First-principles data

| Formula | Symmetry | Case | Functional | Mean distance from Zr to its 16 nearest neighbours [Å] |
|---|---|---|---|---|
| orthorhombic Hf1 Re2 V2 Zr1 | Pmma | (2,2) superlattice | DFT (PBEsol) | 3.073 |